Calculated properties

According to GAM, Cu4In2SnSb in Pm has a mean atomic volume of 19 Å³/atom.

At the hybrid DFT (HSE06) level, LiAs(100) in P21/c (t_film = 10.2 Å) shows a theoretical minimum direct band gap of 1.617 eV.